Simulation summary

- intermetallic AlLaZnIn2 (I4mm): r2SCAN meta-GGA ΔEf -0.47 eV atom⁻¹